PBEsol+D3 run on AgCuHgGeTe4 (I-4) (remark: doubtful: it includes the strain energy of another functional's geometry) finished: formation energy = 0.06 eV per atom
GW (G0W0@r2SCAN) run on SiSn (P-3m1), uniaxial [11-20] strain of +2% (remark: doubtful) finished: calculated minimum direct band gap = 0.551 eV
DFT (PBEsol) run on VMnCo4Ga2 (R-3m), biaxial ε∥ = -1.5%, (0001) plane finished: total magnetic moment per atom = 0.73 μB per atom
DFT-LDA run on Sc2CF2 (R-3m), shear strain of +0.75% between the [11-20] and [0001] directions finished: calculated minimum direct band gap = 1.287 eV
r2SCAN meta-GGA run on Ag2Co8Ni (C2/m) finished: ρ_calc = 9.351 g cm⁻³, mean nearest-neighbour distance = 2.404 Å, lattice parameter a = 12.74 Å, cell length b = 3.795 Å, lattice parameter c = 5.744 Å, conventional unit cell angle β = 107.5 deg
BLYP run on Ba2SrY3Ag3Ga3 (Imm2) finished: density of electronic states g(E) within roughly 0.4 eV on either side of the Fermi level = 0.717 states/eV per atom
HSE06 hybrid DFT run on BaSrScFeO6 (F-43m), at the lattice parameters of BaSrLaFeO6 finished: total magnetic moment per atom = 0.30 μB per atom
WC run on WIrCu4 (F-43m) finished: calculated electronic band gap = 0.00 eV
PET-MAD-S 1.6+D3(BJ) (machine-learned potential) run on YTaO4 (Cmc2_1), uniaxial [001] strain of +3% finished: strain energy = 6.544 meV per atom, uniaxial stress σ (positive in tension) = 5.449 GPa
DFT (PBEsol) run on AlBNSb (P3m1) finished: calculated electronic band gap = 0.00 eV
OFR2 run on Zr3W2 (I4/mmm), -1.6% uniaxial strain along [001] finished: density of electronic states g(E) within roughly 0.2 eV on either side of the Fermi level = 1.475 states/eV per atom, strain energy = 1.620 meV per atom, uniaxial stress σ (positive in tension) = -1.306 GPa
SevenNet-0 (machine-learned potential) run on Cs5AuAsP (R-3m), R-3m-ordered, unlike-pair fraction 0% finished: configurational energy (R3m ordering taken as zero) = 8.332 meV per atom
EAM (force field) run on purple plague (AuAl2), uniaxial [110] strain of -1% finished: strain energy = -7.981 meV per atom, uniaxial stress σ (positive in tension) = 0.937 GPa
MEAM (force field) run on Fe3MnNi8 (C2/m) (remark: without LO-TO splitting) finished: highest Γ-point phonon frequency = 297 cm⁻¹
r2SCAN meta-GGA run on Rb3KCu2Sb2 (Pm) (remark: doubtful) finished: hole effective mass mh* harmonically averaged over directions = 1.921 m₀
DFT (PBEsol) run on BiTaSe4 (Pnna) finished: average volume per atom = 25.7 Å3/atom
GLLB-SC run on Ge2SeTe, 2D form, -1.5% uniaxial strain along the shortest lattice vector finished: hole effective mass mh* harmonically averaged over directions = 0.122 m₀
r2SCAN+D3(BJ) run on C4H10 (P2_1/c) (remark: doubtful: two programs disagree under rVV10) finished: average volume per atom = 7.5 Å3/atom
rev-vdW-DF2 run on VMo2PtS8 (P2/m) finished: formation energy = -0.69 eV per atom
HSE06 hybrid DFT run on KRb3Li4Te4 (I4mm), -1.5% biaxial strain in the (001) plane finished: strain along the (001) plane normal = 1.417 %
PET-OMat-S (machine-learned potential) run on Sc4Pt3In (R-3m) finished: lowest zone-center optical phonon frequency (negative if imaginary) = -27.06 cm⁻¹
MACE-MPA-0 (machine-learned potential) run on InGa3BP5 (R3m) finished: lowest zone-center optical phonon frequency (negative if imaginary) = 47.06 cm⁻¹
PET-OMAD-S (machine-learned potential) run on Y4AuAsSe2 (P-1) finished: formation energy = -1.52 eV per atom
PET-OMat-S (machine-learned potential) run on Ti2HfVN4 (R3m) finished: bulk modulus K = 250 GPa
MS1 run on NaMoIn2F6 (Fm-3m) finished: total magnetic moment per atom = 0.30 μB per atom
evGW0@PBEsol run on Tl6WO12 (R-3) finished: calculated electronic band gap = 0.87 eV
PET-MAD-S 1.6 (machine-learned potential) run on AgTlGeF6 (F-43m) finished: average volume per atom = 16.8 Å3/atom
DFT (PBEsol) run on Ni3GeS4 (Pmm2) finished: formation energy = -0.38 eV per atom
r2SCAN meta-GGA run on CaLaPTe (R3m) finished: calculated minimum direct band gap = 1.728 eV
r2SCAN meta-GGA run on CS2 (Cmce) finished: calculated electronic band gap = 3.57 eV
revTPSS run on LiAlTi2O6 (Pmm2) (remark: doubtful: it includes the strain energy of another functional's geometry) finished: formation energy = -2.61 eV per atom
optB88-vdW run on Sn6H16O4P2 (P-1), biaxial ε∥ = -0.75%, (100) plane finished: hole effective mass mh* harmonically averaged over directions = 1.436 m₀